According to DFT (r2SCAN), Sr4Ni3PdIn4 (Pm) has an average distance from Pd to its 9 nearest neighbors of 3.052 angstrom and an average distance from Ni to its 9 nearest neighbors of 3.015 angstrom.